Simulation summary

Q: What does GGA-PBE give for K2ReF4Cl2 (space group P4/mmm) (under 3 GPa)?
A: The magnetization M is 0.31 μ_B/atom.

Q: What does GGA-PBE give for the yttrium scandium aluminum nitride Y2ScAlN4 (space group R-3m) (+1% (10-10) biaxial strain)?
A: The cell length c is 32.09 angstrom, the ρ is 5.073 g/cm³, the nearest-neighbor distance averaged over all atoms is 2.260 angstrom, the smallest first-neighbour distance of aluminum is 2.161 angstrom, the maximum distance from Al to its first-shell neighbors is 2.235 angstrom and the relative change in the (10-10) interplanar spacing is -0.706 %.

Q: What does PBE0@PBE give for the indium gallium aluminum oxide InGaAl2O6 (space group R3)?
A: The theoretical E_gap is 5.51 eV.

Q: What does HSE06@PBE give for a freestanding sheet of GeS (germanium monosulfide) (+2.4% in-plane biaxial strain)?
A: The theoretical E_gap is 2.15 eV.